Calculated properties

the aqueous cleavage of the Ti-N bond of Ti(OH)3-NH2 (a cluster model of the oxidised surface of a nitride of Ti) by HO2⁻ (keeping its O-O bond) (extra explicit waters: 3, etchant: 1 M, path: new group binds to the metal first) was studied in ωB97M-V/SMD//B3LYP-D4 (remark: this method missed its lab check; includes the metal's uptake of water; the metal may hold too few waters), where its ΔG of the reactant complex vs. separated reactants (25 °C) equals -43.1 kJ/mol, its Gibbs free energy of the first transition state (Ti-O bond formation) relative to the separated reactants at 25 °C equals 1.7 kJ/mol, its G(intermediate) − G(separated reactants) at 25 °C (bond intact, new non-aqua ligand on the metal) equals -47.9 kJ/mol, its G_rel(TS2) at 25 °C (Ti–N bond rupture, isolated reactants = 0) equals -25.9 kJ/mol and its relative Gibbs energy of the post-reaction complex (25 °C, separated reactants as zero) equals -61.4 kJ/mol. the aqueous oxidation of the Si-H bond of Si(GeH3)(OH)2-H (a cluster model of SiGe) by H2O2 (3 further explicit waters, etchant at 1 mol/L, multistep oxidation) was studied in ωB97M-V/C-PCM//B3LYP-D4 (remark: this method missed its lab check), where its ΔG of the reactant complex vs. separated reactants (25 °C) equals 20.7 kJ/mol, its Gibbs free energy change for forming the intermediate adduct from the separated reactants at 25 °C equals 81.2 kJ/mol, its G_rel of TS2 (H–O formation + Si–H scission + O–O scission + H transfer, 25 °C, zero at isolated reactants) equals 122.5 kJ/mol and its relative Gibbs energy of the post-reaction complex (25 °C, separated reactants as zero) equals -436.5 kJ/mol. aqueous germanium–germanium bond oxidation in the GeH(GeH3)(OH)–GeH3 cluster model of Ge with HO2⁻ as the oxidant (3 extra explicit waters, c(etchant) = 1 mol/L, oxidation in one step) was studied in LC-ωPBE-D3(BJ)/SMD//B3LYP-D4 (remark: this method missed its lab check), where its ΔG of the reactant complex vs. separated reactants (25 °C) equals 12.9 kJ/mol, its Gibbs energy of the transition state relative to the separated reactants (2 Ge-O bonds form, Ge-Ge breaks, O-O breaks and H transfer, 25 °C) equals 110.1 kJ/mol and its relative Gibbs energy of the post-reaction complex (25 °C, separated reactants as zero) equals -347.3 kJ/mol. Within ωB97M-V/C-PCM//B3LYP-D4, the wet chemical oxidation of the Ge-Si bond in SiGe (cluster model Ge(SiH3)2(OH)-SiH3) by aqueous H2O2 (stepwise oxidative pathway, 1 M etchant, 3 added explicit waters) (remark: this method missed its lab check) is found to have a ΔG of the reactant complex vs. separated reactants (25 °C) of 17.4 kJ/mol, a free energy of TS1 with respect to the isolated reactants at 25 °C (Si–O formation with 2 H transfers) of 81.4 kJ/mol, a ΔG(IM1) vs. separated reactants (bond intact, 25 °C) of 49.6 kJ/mol, a G_rel(TS2) at 25 °C (Ge–Si bond rupture, isolated reactants = 0) of 81.2 kJ/mol, a ΔG of IM2 relative to isolated reactants at 25 °C (bond broken, vacated site empty) of 41.8 kJ/mol and a Gibbs energy of the third transition state relative to the separated reactants (Ge-O forms, O-O breaks and 2 H transfers, 25 °C) of 104.8 kJ/mol. Within ωB97M-V/C-PCM//B3LYP-D4, the aqueous cleavage of the Si-H bond of Si(SiH3)3-H (a cluster model of silicon) by F⁻ with NH4⁺ (3 additional explicit water molecules, 1 M preassociated etchant, associative pathway) (remark: this method missed its lab check) is found to have a ΔG of the reactant complex vs. separated reactants (25 °C) of 31.4 kJ/mol, a Gibbs free energy of the first transition state (Si-F bond formation) relative to the separated reactants at 25 °C of 71.1 kJ/mol, a Gibbs free energy change for forming the intermediate adduct from the separated reactants at 25 °C of 61.8 kJ/mol, a Gibbs free energy of TS2 (Si–H bond cleavage with H transfer) relative to the separated reactants at 25 °C of 104.6 kJ/mol and a relative Gibbs energy of the post-reaction complex (25 °C, separated reactants as zero) of -0.3 kJ/mol. the aqueous cleavage of the Si-O bond of Si(OSiH3)2(CH3)-OSiH3 (a cluster model of a low-k organosilicate) by water (helped by H2PO4⁻) (3 extra explicit H2O, [etchant] = 1 M, associative pathway) was studied in ωB97M-V/C-PCM//B3LYP-D4 (remark: this method missed its lab check), where its ΔG of the reactant complex vs. separated reactants (25 °C) equals 34.5 kJ/mol, its Gibbs free energy of the first transition state (Si-O bond formation) relative to the separated reactants at 25 °C equals 82.0 kJ/mol, its ΔG for forming the first intermediate, an adduct, from the separate reactants at 25 °C equals 71.4 kJ/mol, its G_rel of intermediate 2 (adduct, 25 °C, reference: reactants at infinite separation) equals 77.0 kJ/mol, its free energy of the third transition state (Si-O bond breaking with hydrogen transfer) with respect to the isolated reactants at 25 °C equals 80.4 kJ/mol and its relative Gibbs energy of the post-reaction complex (25 °C, separated reactants as zero) equals 32.8 kJ/mol. Within LC-ωPBE-D3(BJ)/SMD//B3LYP-D4, the breaking of the silicon–silicon bond in Si(GeH3)(SiH3)(OH)-SiH3 (a molecular model of SiGe) by the HF2⁻ ion in water (3 extra explicit H2O, [etchant] = 1 M, associative pathway) (remark: this method missed its lab check) is found to have a ΔG of the reactant complex vs. separated reactants (25 °C) of 22.0 kJ/mol, a free energy of TS1 with respect to the isolated reactants at 25 °C (Si–F formation with 2 H transfers) of 61.6 kJ/mol, a ΔG for forming the first intermediate, an adduct, from the separate reactants at 25 °C of 52.7 kJ/mol, a free energy of intermediate 2, with the bond cleaved and a new group on the centre, relative to the isolated reactants at 25 °C of 82.0 kJ/mol, a ΔG‡ of TS3 (step with 2 H transfers) with respect to the separated reactants at 25 °C of 85.3 kJ/mol and a relative Gibbs energy of the post-reaction complex (25 °C, separated reactants as zero) of -71.5 kJ/mol. Within ωB97M-V/SMD//B3LYP-D4, Si–H bond scission by HF2⁻(aq) in the SiGe model cluster Si(GeH3)(OH)2–H (3 extra explicit H2O, [etchant] = 1 M, associative pathway) (remark: this method missed its lab check) is found to have a ΔG of the reactant complex vs. separated reactants (25 °C) of 11.3 kJ/mol, a free energy of TS1 with respect to the isolated reactants at 25 °C (Si–F formation with 2 H transfers) of 52.6 kJ/mol, a Gibbs free energy change for forming the intermediate adduct from the separated reactants at 25 °C of 23.0 kJ/mol, a Gibbs free energy of TS2 (Si–H bond cleavage with H transfer) relative to the separated reactants at 25 °C of 54.2 kJ/mol and a relative Gibbs energy of the post-reaction complex (25 °C, separated reactants as zero) of -85.3 kJ/mol.